First-principles data

According to RPBE on rescaled r²SCAN geometries, an added carbon atom in amorphous Ru80P20 (avg. over cells, w/o ZPE) (remark: not checked against measurements; a learned potential made the glass) has a solution energy at the most stable site per atom, relative to diamond of 0.47 eV.
At the RPBE on rescaled r²SCAN geometries level, an added hydrogen atom in amorphous W4N (one cell, most stable site, distances to neighboring W atoms 1.89, 1.90 and 1.94 Å, without ZPE correction) (remark: not checked against measurements; a learned potential made the glass) shows a dissolution energy per atom from gaseous H2 at the most stable site of -0.01 eV.
At the DFT-r2SCAN level, an added argon atom in amorphous Ta4N5 (in one cell, at the most stable site, with nearby atoms Ta 2.64, N 2.76, Ta 2.95, N 2.96, N 3.03, N 3.03, Ta 3.23, Ta 3.37 Å away, without zero-point energy) (remark: not checked against measurements; a cell of the glass isn't fully settled; a most stable site has a host atom moved to another place, and a lower one may have been missed; a learned potential made the glass) shows a solution energy of argon at the most stable site per atom, w.r.t. Ar gas of 2.42 eV.
According to PBEsol on rescaled r²SCAN geometries, an added fluorine atom in amorphous TiN (one cell, most stable site, distances to neighboring Ti atoms 2.06, 2.13 and 2.13 Å, without ZPE correction) (remark: not checked against measurements; the glass itself settled at a site, which makes this unsure; a most stable site has a host atom moved to another place, and a lower one may have been missed; a learned potential made the glass) has a dissolution energy per atom from gaseous F2 at the most stable site of -4.76 eV.
According to RPBE on rescaled r²SCAN geometries, an added oxygen atom in amorphous TiB2 (single periodic cell, energetically preferred site, surrounded by Ti at 1.96, 1.98, 1.99, 2.11, 2.11 Å, static energies without ZPE) (remark: not checked against measurements; the glass itself settled at a site, which makes this unsure; a most stable site has a host atom moved to another place, and a lower one may have been missed; a learned potential made the glass) has a ΔE_sol per atom from triplet O2(g) at the lowest-energy site of -3.38 eV.
At the PBEsol on rescaled r²SCAN geometries level, an extra O atom in amorphous W64B20N16 (in one cell, at the most stable site, with nearby atoms W 2.01, W 2.04, W 2.08, W 2.11 Å away, without zero-point energy) (remark: not checked against measurements; a learned potential made the glass) shows a ΔE_sol per atom from triplet O2(g) at the lowest-energy site of -2.43 eV.
At the DFT-r2SCAN level, an extra B atom in amorphous Ta36Si14N50 (mean over cells, without zero-point energy) (remark: not checked against measurements; the glass itself settled at a site, which makes this unsure; a most stable site has a host atom moved to another place, and a lower one may have been missed; a learned potential made the glass) shows a minimum solution energy over sites, per atom, relative to α-rhombohedral B of -0.41 eV.
At the DFT-r2SCAN level, an extra He atom in amorphous Ti37Al27C36 (mean over cells, without zero-point energy) (remark: not checked against measurements; a site's energy may be too low, if the glass itself settled; a cell of the glass isn't fully settled; a most stable site has a host atom moved to another place, and a lower one may have been missed; a learned potential made the glass) shows a solution energy of helium at the most stable site per atom, w.r.t. He gas of 1.40 eV.
According to PBEsol on rescaled r²SCAN geometries, an added boron atom in amorphous Ti37Al27C36 (in one cell, at the most stable site, with nearby atoms C 1.53, C 1.68, Ti 2.23, Ti 2.32, Ti 2.38, Ti 2.40, Ti 2.41, Ti 2.54, Ti 2.66 Å away, without zero-point energy) (remark: not checked against measurements; a most stable site has a host atom moved to another place, and a lower one may have been missed; a learned potential made the glass) has a minimum solution energy over sites, per atom, relative to α-rhombohedral B of -1.05 eV.
According to PBEsol on rescaled r²SCAN geometries, an extra O atom in amorphous W36Si14N50 (in one cell, at the most stable site, with nearby atoms Si 1.67, W 2.20, W 2.51, W 2.58 Å away, without zero-point energy) (remark: not checked against measurements; a learned potential made the glass) has a ΔE_sol per atom from triplet O2(g) at the lowest-energy site of -4.07 eV.
At the PBEsol on rescaled r²SCAN geometries level, an added fluorine atom in amorphous Ta4N (avg. over cells, w/o ZPE) (remark: not checked against measurements; a most stable site has a host atom moved to another place, and a lower one may have been missed; a learned potential made the glass) shows a dissolution energy per atom from gaseous F2 at the most stable site of -2.98 eV.
According to PBEsol on rescaled r²SCAN geometries, an added hydrogen atom in amorphous W36Si14N50 (in one cell, at the most stable site, with nearby atoms N 1.03, Si 2.31, W 2.59 Å away, without zero-point energy) (remark: not checked against measurements; a learned potential made the glass) has a dissolution energy per atom from gaseous H2 at the most stable site of -0.53 eV.
At the RPBE on rescaled PBEsol geometries level, an extra O atom in amorphous VN (begun with parallel moments, mean over cells, without zero-point energy) (remark: not checked against measurements; a most stable site has a host atom moved to another place, and a lower one may have been missed; the glass itself settled at a site, which makes this unsure; the magnetic state may change with the impurity at a site; a learned potential made the glass) shows a ΔE_sol per atom from triplet O2(g) at the lowest-energy site of -2.73 eV.
At the DFT-r2SCAN level, an extra C atom in amorphous TaN (in one cell, at the most stable site, with nearby atoms Ta 2.09, Ta 2.16, Ta 2.20, Ta 2.22, Ta 2.31, Ta 2.40 Å away, without zero-point energy) (remark: not checked against measurements; a most stable site has a host atom moved to another place, and a lower one may have been missed; a learned potential made the glass) shows a solution energy at the most stable site per atom, relative to diamond of -1.09 eV.
According to DFT-r2SCAN, an added fluorine atom in amorphous Ta50C25N25 (in one cell, at the most stable site, with nearby atoms Ta 2.24, Ta 2.25, Ta 2.27, Ta 2.52, N 2.57 Å away, without zero-point energy) (remark: not checked against measurements; the glass itself settled at a site, which makes this unsure; a most stable site has a host atom moved to another place, and a lower one may have been missed; a learned potential made the glass) has a dissolution energy per atom from gaseous F2 at the most stable site of -3.90 eV.
At the PBEsol on rescaled r²SCAN geometries level, an added oxygen atom in amorphous Ru46W28N26 (in one cell, at the most stable site, with nearby atoms W 2.00, Ru 2.07, W 2.07, W 2.21 Å away, without zero-point energy) (remark: not checked against measurements; the glass itself settled at a site, which makes this unsure; a most stable site has a host atom moved to another place, and a lower one may have been missed; a learned potential made the glass) shows a ΔE_sol per atom from triplet O2(g) at the lowest-energy site of -2.35 eV.
At the DFT-r2SCAN level, an added carbon atom in amorphous Ti47N33O20 (one cell, ground-state site, nearest neighbors Ti at 2.04, 2.08, 2.11, 2.13, 2.18 and 2.29 Å, without ZPE correction) (remark: not checked against measurements; a site's energy may be too low, if the glass itself settled; a most stable site has a host atom moved to another place, and a lower one may have been missed; a learned potential made the glass) shows a solution energy at the most stable site per atom, relative to diamond of -1.18 eV.
According to PBEsol on rescaled r²SCAN geometries, an added fluorine atom in amorphous Ru80P20 (single cell, lowest-energy site, Ru neighbors at 2.17, 2.25, 2.45 and 2.47 Å, no ZPE) (remark: not checked against measurements; a most stable site has a host atom moved to another place, and a lower one may have been missed; a learned potential made the glass) has a dissolution energy per atom from gaseous F2 at the most stable site of -0.53 eV.
According to PBEsol on rescaled r²SCAN geometries, an extra O atom in amorphous Ta50Si20N30 (mean over cells, without zero-point energy) (remark: not checked against measurements; a most stable site has a host atom moved to another place, and a lower one may have been missed; the glass itself settled at a site, which makes this unsure; a site's energy may be too low, if the glass itself settled; a learned potential made the glass) has a ΔE_sol per atom from triplet O2(g) at the lowest-energy site of -3.78 eV.
At the PBEsol on rescaled r²SCAN geometries level, an extra Ar atom in amorphous Ru50Ta50 (in one cell, at the most stable site, with nearby atoms Ta 2.47, Ta 2.49, Ru 2.60, Ta 2.70, Ta 3.08 Å away, without zero-point energy) (remark: not checked against measurements; a learned potential made the glass) shows a solution energy of argon at the most stable site per atom, w.r.t. Ar gas of 6.03 eV.
According to PBEsol on rescaled r²SCAN geometries, an added fluorine atom in amorphous W2C (single cell, lowest-energy site, W neighbors at 2.22, 2.22, 2.31 and 2.49 Å, no ZPE) (remark: not checked against measurements; the glass itself settled at a site, which makes this unsure; a most stable site has a host atom moved to another place, and a lower one may have been missed; the search's rougher settings may have chosen the wrong site or path; a learned potential made the glass) has a dissolution energy per atom from gaseous F2 at the most stable site of -2.04 eV.